Crystal  Space group  Case  Functional  Remark  Ionisation energy [eV]
Zn₂WO₄  C2/c  (001)-oriented surface, 4.3 Å film  HISS  doubtful: the cells may differ in a second way, such as a distortion that only some of them made, so their differences needn't come from the stated change  5.66
ordered Ga₀.₅Al₀.₅N  -  film, in (010) orientation,, about 8 Å thick, with In for the outermost Ga  LDA  -  4.09